Simulation summary

+2 charge state of the peroxide created when holes self-trap in amorphous Ga<sub>2</sub>O<sub>3</sub>, on atoms within a few Å of an O site at the top of the valence band, originally bonded to Ga at 1.81 Å, Ga at 1.90 Å, Ga at 1.94 Å, Fermi level at the conduction band minimum, against the perfect film by r²SCAN (remark: a learned potential made the glass; not checked against measurements, and a related check on crystals missed; one site in one model; includes a lasting rearrangement of the glass) => defect formation energy, q = +2 4.85 eV
aqueous cleavage of the Si-O bond of Si(CH3)3-OSi(CH3)2(OSi(CH3)3) by OH⁻, 3 further explicit waters, etchant at 1 mol/L, associative path by LC-ωPBE-D3(BJ)/SMD//B3LYP-D4 (remark: this method missed its lab check) => Δ‡G at 25 °C (greatest increase from the reactants or any preceding local minimum) 97.4 kJ/mol, log10 of the reaction rate per bond in 1/s from the Eyring equation at 25 °C with 1 M etchant -4.3
reduced-density amorphous InGaZnO<sub>4</sub> (ρ = 4.75 g cm⁻³), O atom (bonded to 2 In and 1 Zn; 3.75 Å from the defect) at an O vacancy holding one H (charge +1; as H on metal; the missing O was bonded to 1 Ga and 3 Zn; nearest metals Ga at 1.7 Å, Zn at 2.0 Å, Zn at 2.3 Å, Zn at 2.6 Å and Ga at 3.8 Å) by HSE06 on r²SCAN geometries (remark: such values missed their lab check; a learned potential made the glass) => C_Q(¹⁷O) 5.09 MHz
gas-phase EI fragmentation pathway CH<sub>2</sub>FCHF + e⁻ → [CH<sub>2</sub>F]⁺ + CHF + 2e⁻, parent molecule: 1,2-difluoroethyl radical by r²SCAN-D4//ωB97X-D3(BJ) (remark: not checked against measurements) => minimum energy thermochemically required for the reaction at 0 K 13.12 eV
amorphous In-Ga-Zn oxide (In:Ga:Zn = 1:3:6), In atom (bonded to 5 O; 3.96 Å from the defect) at an O vacancy holding one H (charge -1; as H on metal; the missing O was bonded to 1 Ga and 2 Zn; nearest metals Ga at 1.5 Å, Zn at 1.7 Å, Zn at 1.8 Å, Zn at 2.7 Å and Ga at 3.3 Å) by r²SCAN (remark: such values missed their lab check, which had only other elements; a learned potential made the glass; metals trap two of the electrons, and in HSE06 such forms are almost never as stable as charge +1) => ¹¹⁵In C_Q 194 MHz, asymmetry parameter η of the electric field gradient tensor 0.73
an isolated pair of neutral O and Ba atoms, lowest electronic state found, relative to the separate atoms by scalar-relativistic LDA (remark: not checked against measurements) => V(r = 1.1 Å) 34.07 eV, V(r = 1.2 Å) 16.86 eV, V(r = 1.3 Å) 6.615 eV, V(r = 1.4 Å) 0.529 eV, V(r = 1.5 Å) -3.096 eV, V(r = 1.6 Å) -5.243 eV
TaCl4 adsorbed on N-terminated ε-TaN(10-11) by rev-vdW-DF2 (remark: this method missed its lab check on binding energies) => ΔG of adsorption at 200 °C and a pressure of 10 Pa, harmonic adsorbate model -3.67 eV, ΔG of adsorption at 300 °C and a pressure of 10 Pa, harmonic adsorbate model -3.37 eV, ΔG of adsorption at 400 °C and a pressure of 10 Pa, harmonic adsorbate model -3.08 eV
trigonal Ni<sub>2</sub>Al<sub>3</sub> (space group P-3m1), ruthenium interstitial by r²SCAN (remark: not checked against measurements) => E<sub>f</sub> − E<sub>f</sub>,min for Ru sites, Ni-rich limit bounded by zero native defect formation energy 0.00 eV, E<sub>f</sub> − E<sub>f</sub>,min for Ru sites, Al-rich limit bounded by zero native defect formation energy 0.12 eV, E<sub>f</sub> − E<sub>f</sub>,min for Ru sites at mid-range chemical potentials 0.00 eV
(0001)-oriented wurtzite-type AlN between W-terminated WN(0001) electrodes at zero bias, 8 cation planes thick, NiAs-type WN strained to fit the film, abrupt single-domain model, planes counted from the interface that the polarization points away from by r²SCAN+rVV10 (remark: not checked against measurements) => cation ⟨q<sub>Bader</sub>⟩ in cation layer 7 2.40 e, cation ⟨q<sub>Bader</sub>⟩ in cation layer 8 2.23 e
neutral P atom interacting with a neutral Br atom in vacuum, lowest electronic state found, relative to the separate atoms by scalar-relativistic LDA (remark: not checked against measurements) => V(r = 1.8 Å) -2.013 eV, V(r = 2 Å) -3.610 eV
amorphous WO3 with 4.1 OH per nm² (a model of tungsten's native oxide), reaction O-[C3H9Si]* + MoCl5 → O-MoCl4* + [C3H9Si]Cl at a full inhibitor layer of (dimethylamino)trimethylsilane (bound by SiMe3(NMe2) + H* → SiC3H9* + C2H7N; 2.7 per nm²), less one molecule per cell,, 1.46 nm² cell by rev-vdW-DF2//r²SCAN+rVV10 (remark: not checked against measurements; one patch of a glass that a learned potential made; other bonds change too) => energy of the separated products relative to the separated reactants 0.76 eV
aqueous equilibrium [Ru(H2O)6]³⁺ + C6H5O7³⁻ ⇌ [Ru(C6H5O7)(H2O)3] + 3 H2O, ligand, in any protonation state: citrate by LC-ωPBE-D3(BJ)/SMD//B3LYP-D4 with no outer waters (remark: the same calculation in ωB97M-V/SMD missed its lab check; the method's mean absolute error on like measurements is 8.8 log units) => log stability constant (log₁₀ K) at 25 °C 42.6
Cu<sub>2</sub>O(100) with bridging OH at an areal density of 5.6/nm², standing in for copper's native oxide, reaction Mo(MeCp)(CO)2(NO) → Mo(CO)2(NO)* + MeCp* (Mo(MeCp)(CO)2(NO) = dicarbonyl(methylcyclopentadienyl)(nitrosyl)molybdenum), 1.43 nm² cell, gas at 10 Pa by transition-state theory on rev-vdW-DF2//r²SCAN+rVV10 (remark: this method missed its lab check on sticking probabilities; the product can fall back, so it assumes a further step that takes 1 s; with estimated vibrations) => log10 of the site-normalized net reaction rate in s⁻¹ at 150 °C, with competing channels neglected -25.9, log10 of the site-normalized net reaction rate in s⁻¹ at 250 °C, with competing channels neglected -23.8, log10 of the site-normalized net reaction rate in s⁻¹ at 350 °C, with competing channels neglected -22.3, log10 of the site-normalized net reaction rate in s⁻¹ at 450 °C, with competing channels neglected -21.3
CN/CoAl(110), Al/Co-terminated surface, 0.91 nm² cell by optB88-vdW//rev-vdW-DF2 (remark: not checked against measurements; at best metastable in rev-vdW-DF2) => ΔE<sub>f</sub> per adsorbate at θ = 8.8 nm⁻² (ref. CH<sub>4</sub>(g), NH<sub>3</sub>(g), H<sub>2</sub>(g)) 2.19 eV
gaseous Ir(CO)(NO), name: carbonyl(nitrosyl)iridium by ωB97M-V//ωB97X-D3(BJ) (remark: not checked against measurements; unsure, as CCSD(T) disagrees; the double hybrid and the other functionals disagree) => adiabatic ionization energy (AIE) 8.38 eV
amorphous Ga-Zn oxide (Ga:Zn = 2:1), Ga atom (bonded to 5 O; to 4 O without the defect; 2.50 Å from the defect) at interstitial H (charge -1; as a hydroxyl; nearest metals Ga at 2.4 Å, Ga at 2.4 Å, Ga at 2.5 Å, Ga at 2.5 Å and Ga at 2.6 Å) by HSE06 on r²SCAN geometries (remark: such values missed their lab check; a learned potential made the glass; metals trap two of the electrons, and in HSE06 such forms are almost never as stable as charge +1) => nuclear quadrupole coupling constant C_Q of ⁷¹Ga 20.3 MHz